an anatase TiO2 supercell of 16 formula units with 1 Y and 1 Sb substituting for Ti (lowest-energy configuration found, zero stress, space group C2, axes of the ideal anatase cell with a ≤ b) was studied in r²SCAN+rVV10 (remark: not checked against measurements; the cell is polar, so this may be a frozen ferroelectric's response; includes local shifts around the defects), where its ionic polarization from formal charges equals 1.8 μC/cm².
Within LDA, (Na, F) co-substituted perovskite CaTiO3 (1 Na on Ca sites and 1 F on O sites per 8 formula units) (most stable configuration found, stress-free, Pm symmetry, pseudocubic setting (a ≤ b ≤ c)) (remark: not checked against measurements; the perovskite cell's tilts and polarity may come from its cation order; the cell is polar, so this may be a frozen ferroelectric's response; includes local shifts around the defects) is found to have an ionic polarization from formal charges of 10.4 μC/cm².